## orthorhombic ordered Al$_{0.5}$In$_{1.5}$SbBi in Fmm2
PBE+D3(BJ) results
remark: doubtful: the cell and its end members may not have kept one structure
mixing enthalpy with respect to P4mm In$_2$SbBi and P4mm Al$_2$SbBi: 15.01 meV atom⁻¹